Simulation summary

At the DFT (PBEsol) level, ordered Sn₁.₅Ge₀.₅C in #156 (-2.4% biaxial strain parallel to (0001)) shows an average of the two in-plane principal stresses (tension taken as positive) of -2.553 GPa.
At the DFT (PBEsol) level, Si2N2O in Cmc21 (+2.4% biaxial strain in the (001) plane) shows an average of the two in-plane principal stresses (tension taken as positive) of 8.495 GPa.